An O atom (bonded to 2 Si at 1.65 to 1.66 Å with an angle of 131°; 0.7 Å from the defect's centre; 3.3 Å into the amorphous Si2N2O from the interface) at an N vacancy (charge 0; spin moment 1 μB; 2.7 Å into the amorphous Si2N2O from the interface) in a stack of Si(001)–Si₂N₂O interface was studied in PBEsol ΔSCF on HSE06 geometries (remark: atoms' shifts narrowly missed their lab check; one small model of the interface; the mean of any spin-split line; atoms move off their sites), where its core-level O 1s binding-energy shift (relative to the mean line inside the amorphous Si2N2O without the defect) equals 0.03 eV.

Within r²SCAN ΔSCF, an O atom (neighbours Ga at 1.87 Å (which has 4 O), Zn at 2.13 Å (5 O), Ga at 2.19 Å (5 O), In at 2.26 Å (6 O); 2.6 Å from the defect) at an O vacancy (charge +2; the missing O was bonded to 1 In and 2 Ga; nearest metals In at 2.2 Å, Ga at 2.4 Å, Ga at 2.8 Å, Ga at 2.9 Å and Zn at 3.0 Å) in amorphous oxide with a metal composition of In:Ga:Zn = 1:3:2 (remark: not checked against measurements; a learned potential made the glass; without the cell's charged background, about 0.2 eV higher per unit of positive charge) is found to have a core-level O 1s binding-energy shift (relative to its element's mean in the defect-free film) of 0.15 eV.

Within r²SCAN ΔSCF, an O atom (neighbours Zn at 1.92 Å (which has 4 O), Zn at 2.06 Å (4 O), In at 2.13 Å (5 O), In at 2.37 Å (6 O); 2.03 Å from the defect) at an O vacancy (charge +2; the missing O was bonded to 1 In and 3 Zn; nearest metals Zn at 2.2 Å, In at 2.2 Å, Zn at 2.3 Å, Zn at 2.3 Å and In at 2.8 Å) in amorphous oxide with a metal composition of In:Ga:Zn = 5:1:3 (remark: not checked against measurements; a learned potential made the glass; without the cell's charged background, about 0.2 eV higher per unit of positive charge) is found to have a core-level O 1s binding-energy shift (relative to its element's mean in the defect-free film) of 0.69 eV.

Within HSE06 ΔSCF on r²SCAN geometries, a pair made of Ge incorporated on the Al sublattice and Ga incorporated on the Al sublattice in corundum (aluminum oxide) (charge +1, atom: O with 2 Al at 1.87 to 1.89 Å, 1 Ge at 1.95 Å and 1 Ga at 2.10 Å, 2.0 Å from the defect) (remark: such values missed their lab check) is found to have a core-level O 1s binding-energy shift (relative to the perfect crystal) of 0.61 eV.

Within LAK ΔSCF on r²SCAN geometries, the O atom (of those within 4 Å) whose 1s level changes most at an O vacancy holding two H (charge 0) in a-InZnO (In:Zn = 1:5) (remark: not checked against measurements; a learned potential made the glass) is found to have a core-level O 1s binding-energy shift (relative to its element's mean in the defect-free film, mean over 6 sites) of -0.37 eV, a core-level O 1s binding-energy shift (relative to its element's mean in the defect-free film, lowest of 6 sites) of -0.83 eV, a core-level O 1s binding-energy shift (relative to its element's mean in the defect-free film, highest of 6 sites) of 0.19 eV and a scatter (1σ) of the core-level O 1s binding-energy shift (over 6 sites) of 0.36 eV.

Within PBEsol ΔSCF on r²SCAN geometries, a pair made of Ti incorporated on the Zr sublattice and La incorporated on the Zr sublattice in m-zirconium dioxide (charge -1, atom: O with 1 Ti at 1.81 Å, 1 Zr at 2.16 Å and 1 La at 2.35 Å, 1.8 Å from the defect) (remark: such values missed their lab check) is found to have a core-level O 1s binding-energy shift (relative to the same site in the perfect crystal) of -0.13 eV and a core-level O 1s binding-energy shift (relative to the mean over O's sites in the perfect crystal) of -0.35 eV.

Within PBEsol ΔSCF on HSE06 geometries, an O atom (bonded to 2 Hf at 2.06 to 2.59 Å and 2 Zr at 2.07 to 2.15 Å; 2.8 Å from the defect's centre; 2.9 Å into the orthorhombic Hf0.5Zr0.5O2 from the interface) at an O vacancy (charge +1; spin moment 1 μB; 4.5 Å into the orthorhombic Hf0.5Zr0.5O2 from the interface) in a stack of orthorhombic Hf0.5Zr0.5O2(100) on amorphous SiO2 (remark: atoms' shifts narrowly missed their lab check; one small model of the interface; the alloy is an ordered stand-in; the mean of any spin-split line) is found to have a core-level O 1s binding-energy shift (relative to the mean line inside the orthorhombic Hf0.5Zr0.5O2 without the defect) of 0.31 eV.

Mg on Ga's site next to S on O's site in β-Ga2O3 (C2/m) (charge +3, on the O site with 3 Ga at 1.84 to 1.94 Å and the Ga site with 6 O at 1.94 to 2.07 Å, atom: O with 1 S at 1.61 Å, 1 Ga at 1.94 Å and 1 Mg at 2.20 Å, 1.6 Å from the defect) was studied in r²SCAN ΔSCF (remark: such values missed their lab check), where its core-level O 1s binding-energy shift (relative to the same site in the perfect crystal) equals 3.09 eV, its core-level O 1s binding-energy shift (relative to the mean over O's sites in the perfect crystal) equals 2.86 eV, its initial-state part of the O 1s shift (relative to the same site in the perfect crystal) equals 3.02 eV and its final-state (screening) part of the O 1s shift (relative to the same site in the perfect crystal) equals 0.07 eV.

The O atom (of those within 4 Å) whose 1s level changes most at an O vacancy (charge +2) in a-InGaO (In:Ga = 1:2) was studied in r²SCAN ΔSCF (remark: not checked against measurements; a learned potential made the glass; without the cell's charged background, about 0.2 eV higher per unit of positive charge; some sites include a lasting rearrangement of the glass), where its core-level O 1s binding-energy shift (relative to its element's mean in the defect-free film, mean over 37 sites) equals 0.38 eV, its core-level O 1s binding-energy shift (relative to its element's mean in the defect-free film, lowest of 37 sites) equals -0.58 eV, its core-level O 1s binding-energy shift (relative to its element's mean in the defect-free film, highest of 37 sites) equals 1.14 eV, its core-level O 1s binding-energy shift (relative to its element's mean in the defect-free film, mean over the 8 sites where it's bonded to 3 Ga) equals 0.73 eV, its core-level O 1s binding-energy shift (relative to its element's mean in the defect-free film, mean over the 5 sites where it's bonded to 2 In and 1 Ga) equals -0.02 eV and its core-level O 1s binding-energy shift (relative to its element's mean in the defect-free film, mean over the 6 sites where it's bonded to 2 In and 2 Ga) equals 0.45 eV.

An O atom (bonded to 1 Si at 1.70 Å, 1 Ga at 1.99 Å and 1 In at 2.14 Å; bonded to the added Si; 3.3 Å into the amorphous InGaZn4O7 from the interface) at Si on Zn's site with added H (charge +3; 3.7 Å into the amorphous InGaZn4O7 from the interface) in a stack of a-HfO₂/a-InGaZn₄O₇ stack was studied in HSE06 ΔSCF (remark: atoms' shifts narrowly missed their lab check; one small model of the interface; includes a wider rearrangement of the stack), where its core-level O 1s binding-energy shift (relative to the mean line inside the amorphous InGaZn4O7 without the defect) equals 2.17 eV.

Within LAK ΔSCF on r²SCAN geometries, an O atom (of a hydroxyl; neighbours Ga at 1.89 Å (which has 4 O), Zn at 2.09 Å (4 O), Zn at 2.45 Å (5 O); H at 0.990 Å; 0.99 Å from the defect) at interstitial H (charge -1; as a hydroxyl; nearest metals Ga at 2.2 Å, Ga at 2.2 Å, Zn at 2.4 Å, Ga at 2.9 Å and Ga at 3.1 Å) in a-GaZnO (Ga:Zn = 2:1) (remark: a learned potential made the glass; metals trap two of the electrons; without the cell's charged background, about 0.2 eV higher per unit of positive charge) is found to have a core-level O 1s binding-energy shift (relative to its element's mean in the defect-free film) of 0.97 eV.

An O atom (in ClMoO2; bonded to Mo, and to 3 W of the surface) of reacted MoO2Cl2 (split into ClMoO2 (on W) and Cl (on W)) on W(110) with half a monolayer of O adsorbed at three-fold hollows in a (2×1) pattern (θ = 0.88 nm⁻²) was studied in r²SCAN ΔSCF on r²SCAN+rVV10 geometries (remark: not checked against measurements; other products may be lower), where its core-level O 1s binding-energy shift (relative to O bonded to Mo in gaseous MoO2Cl2, after adding the adsorbate-free surface's work function) equals -2.59 eV, its initial-state part of the O 1s shift (relative to O bonded to Mo in gaseous MoO2Cl2, after adding the adsorbate-free surface's work function) equals 0.18 eV and its final-state (screening) part of the O 1s shift (relative to O bonded to Mo in gaseous MoO2Cl2, after adding the adsorbate-free surface's work function) equals -2.77 eV.